DFT results

| crystal | symmetry | system | theory | remark | result |
|---|---|---|---|---|---|
| NbTiN2 | P4/mmm | -1% biaxial strain in the (100) plane | MACE-MPA-0 (machine-learned potential) | - | E(ε) − E(0) 2.811 meV/atom; average in-plane stress (tensile positive) -4.447 GPa |
| Fe6PtNi | P4/mmm | -2% biaxial strain in the (001) plane | PET-OMat-S (machine-learned potential) | doubtful: it relaxed to a cell whose proportions differ from the given one's by over 8% | E(ε) − E(0) 2.167 meV/atom; average in-plane stress (tensile positive) -1.214 GPa |
| Pb2ZrTiO6 | Pmm2 | -3% uniaxial strain along [010] | GGA-PBEsol | - | E(ε) − E(0) 6.450 meV/atom; uniaxial tensile stress (negative in compression) -4.724 GPa |
| HfZrVN3 | Imm2 | -1% biaxial strain in the (001) plane | SevenNet-l3i5 (machine-learned potential) | - | E(ε) − E(0) 2.874 meV/atom; average in-plane stress (tensile positive) -4.225 GPa |
| ScBa2BiO6 | P4/mmm | +3% biaxial strain in the (001) plane | GGA-PBEsol | - | E(ε) − E(0) 21.75 meV/atom; average in-plane stress (tensile positive) 7.584 GPa |
| BN | P-6m2 | +1% biaxial strain in the (0001) plane | r2SCAN+rVV10 | - | E(ε) − E(0) 5.836 meV/atom; average in-plane stress (tensile positive) 10.88 GPa |
| InF3 | Pm-3m | -3.6% biaxial strain in the (001) plane | MACE-MPA-0 (machine-learned potential) | - | E(ε) − E(0) 35.90 meV/atom; average in-plane stress (tensile positive) -9.562 GPa |
| SiO2 | C2/c | -1.5% uniaxial strain along [001] | BKS (force field) | doubtful: it relaxed to a cell whose proportions differ from the given one's by over 8% | E(ε) − E(0) 0.760 meV/atom; uniaxial tensile stress (negative in compression) -1.239 GPa |
| CuAu-type CuInSe2 | - | -1% biaxial strain in the (001) plane | GGA-PBEsol | - | E(ε) − E(0) 1.048 meV/atom; average in-plane stress (tensile positive) -0.660 GPa |
| KSrVO4 | Pnma | +3% biaxial strain in the (100) plane, other dimensions held | PET-OMAD-S (machine-learned potential) | - | E(ε) − E(0) 10.20 meV/atom; average in-plane stress (tensile positive) 3.382 GPa |
| ScZnAlO4 | R3m | +1.5% biaxial strain in the (0001) plane | LDA | - | E(ε) − E(0) 4.453 meV/atom; average in-plane stress (tensile positive) 4.656 GPa |
| ScInNb2S4Se4 | - | sheet, +4% biaxial strain in its plane | PET-MAD-S 1.6 (machine-learned potential) | - | E(ε) − E(0) 22.30 meV/atom; mean in-plane 2D stress (positive = tensile) 2.124 N/m |
| CdHgSTe | R3m | +3% biaxial strain in the (0001) plane, other dimensions held | GGA-PBE | - | E(ε) − E(0) 14.29 meV/atom; average in-plane stress (tensile positive) 2.265 GPa |
| 4H-Ge | - | -1.2% biaxial strain in the (0001) plane | GFN1-xTB (tight binding) | - | E(ε) − E(0) 3.184 meV/atom; average in-plane stress (tensile positive) -1.768 GPa |
| CuNi3In2 | P-6m2 | -1% biaxial strain in the (0001) plane | SevenNet-l3i5 (machine-learned potential) | - | E(ε) − E(0) 2.333 meV/atom; average in-plane stress (tensile positive) -2.383 GPa |
| zinc-blende InP | F-43m | +2.4% biaxial strain in the (110) plane, other dimensions held | Vashishta (force field) | - | E(ε) − E(0) 14.12 meV/atom; average in-plane stress (tensile positive) 3.488 GPa |